DFT results

LaPd₂Sn₂ in #12 / DFT (r2SCAN) / abs. cross section per particle volume (small sphere in water, 400–700 nm) 23 μm²/μm³ / abs. cross section per particle volume (small sphere in water, 700–1350 nm) 7.6 μm²/μm³
Sr₂CaPt in #63 / r2SCAN+rVV10 / abs. cross section per particle volume (small sphere in water, 400–700 nm) 45 μm²/μm³ / abs. cross section per particle volume (small sphere in water, 700–1350 nm) 7.8 μm²/μm³
Pd7GaAs2Te2 in I4/mmm / DFT (r2SCAN) / abs. cross section per particle volume (small sphere in water, 400–700 nm) 18 μm²/μm³ / abs. cross section per particle volume (small sphere in water, 700–1350 nm) 3.2 μm²/μm³
LaY₂Ni₂B₂N₃ in #139 / DFT (r2SCAN) / abs. cross section per particle volume (small sphere in water, 400–700 nm) 15 μm²/μm³ / abs. cross section per particle volume (small sphere in water, 700–1350 nm) 14 μm²/μm³
LaMgAu₄Sn₂ in #166 / DFT (r2SCAN) / abs. cross section per particle volume (small sphere in water, 400–700 nm) 16 μm²/μm³ / abs. cross section per particle volume (small sphere in water, 700–1350 nm) 3.8 μm²/μm³
Sc₂HfP in #63 / DFT (r2SCAN) / abs. cross section per particle volume (small sphere in water, 400–700 nm) 17 μm²/μm³ / abs. cross section per particle volume (small sphere in water, 700–1350 nm) 6.1 μm²/μm³
Y3In4Ge in I4/mcm / DFT (r2SCAN) / abs. cross section per particle volume (small sphere in water, 400–700 nm) 16 μm²/μm³ / abs. cross section per particle volume (small sphere in water, 700–1350 nm) 5.3 μm²/μm³
Pd₆Cu₅P in #71 / DFT (r2SCAN) / abs. cross section per particle volume (small sphere in water, 400–700 nm) 20 μm²/μm³ / abs. cross section per particle volume (small sphere in water, 700–1350 nm) 4.5 μm²/μm³
SrMgPt₂Zn in #119 / DFT (r2SCAN) / abs. cross section per particle volume (small sphere in water, 400–700 nm) 18 μm²/μm³ / abs. cross section per particle volume (small sphere in water, 700–1350 nm) 7.9 μm²/μm³
Mg₄ScNb₃N₈ in #166 / DFT (r2SCAN) / abs. cross section per particle volume (small sphere in water, 400–700 nm) 4.3 μm²/μm³ / abs. cross section per particle volume (small sphere in water, 700–1350 nm) 18 μm²/μm³
V2Ir2Pd in P4/mbm / DFT (r2SCAN) / abs. cross section per particle volume (small sphere in water, 400–700 nm) 8.0 μm²/μm³ / abs. cross section per particle volume (small sphere in water, 700–1350 nm) 3.8 μm²/μm³
ScHf5N5 in C2/m / DFT (r2SCAN) / abs. cross section per particle volume (small sphere in water, 400–700 nm) 24 μm²/μm³ / abs. cross section per particle volume (small sphere in water, 700–1350 nm) 5.2 μm²/μm³
RuAl₁₂ in #204 / DFT (r2SCAN) / abs. cross section per particle volume (small sphere in water, 400–700 nm) 6.9 μm²/μm³ / abs. cross section per particle volume (small sphere in water, 700–1350 nm) 2.3 μm²/μm³
Ca₂PtZn₇ in #115 / DFT (r2SCAN) / abs. cross section per particle volume (small sphere in water, 400–700 nm) 27 μm²/μm³ / abs. cross section per particle volume (small sphere in water, 700–1350 nm) 2.3 μm²/μm³
Y₂Ir₂Ge in #15 / DFT (r2SCAN) / abs. cross section per particle volume (small sphere in water, 400–700 nm) 15 μm²/μm³ / abs. cross section per particle volume (small sphere in water, 700–1350 nm) 6.0 μm²/μm³
TaVCrRu in P4mm / DFT (r2SCAN) / abs. cross section per particle volume (small sphere in water, 400–700 nm) 8.6 μm²/μm³ / abs. cross section per particle volume (small sphere in water, 700–1350 nm) 2.7 μm²/μm³